According to r2SCAN, Na6O(AsO4)Cl (space group F-43m) has a mean Bader effective charge Q_B of Na of 0.87 e, a mean Bader effective charge Q_B of As of 2.78 e, a mean Bader effective charge Q_B of O of -1.41 e and a mean Bader effective charge Q_B of Cl of -0.92 e.

At the r2SCAN level, Zn12TiHf3 (space group P4/mmm) shows a mean Bader effective charge Q_B of Hf of 1.37 e, a mean Bader effective charge Q_B of Ti of 1.24 e and a mean Bader effective charge Q_B of Zn of -0.44 e.

At the r2SCAN level, U3ThCs2O12 (space group R-3m) shows a mean Bader effective charge Q_B of Cs of 0.93 e, a mean Bader effective charge Q_B of Th of 2.82 e, a mean Bader effective charge Q_B of U of 3.03 e and a mean Bader effective charge Q_B of O of -1.15 e.

According to r2SCAN, Mn4B3 (space group Pnma) has a mean Bader effective charge Q_B of Mn of 0.59 e and a mean Bader effective charge Q_B of B of -0.79 e.